DFT results

At the DFT-PBEsol level, AlN in the wurtzite structure ((0001) film strained biaxially by -3%, single-domain switching through the nonpolar layered hexagonal structure) (remark: the same calculation in r2SCAN+rVV10 missed its lab check; real films switch at far lower fields) shows an intrinsic switching field from the maximum slope of the energy path, forward of 50.2 MV/cm and an E_c,int from the path's maximum slope, backward direction of 50.3 MV/cm.